Calculated properties

| compound | symmetry | case | functional | ²⁷Al CQ [MHz] | EFG asymmetry parameter η | atomic spin population (Voronoi partitioning) [electrons] | s-orbital spin population in the atom's PAW sphere [electrons] | PAW-sphere p spin population of the atom [electrons] | d-projected spin magnetization within the atom's PAW sphere [electrons] |
|---|---|---|---|---|---|---|---|---|---|
| alpha-alumina | - | Rh interstitial, charge 0, spin 1/2, about C1 symmetry, nucleus: Al with 6 O at 1.85 to 1.97 Å, 3.99 Å from the atom with the most spin | HSE06 | 1.81 | 0.82 | 0.005 | 0.002 | 0.002 | 0.001 |
| wurtzite AlN | P63mc | C on N's site next to Ti on Al's site, charge -1, spin 1/2, about Cs symmetry, nucleus: Al with 4 N at 1.85 to 1.91 Å, 3.14 Å from the atom with the most spin, mean of 2 alike | HSE06 | -3.79 | 0.61 | 0.010 | 0.001 | 0.002 | 0.002 |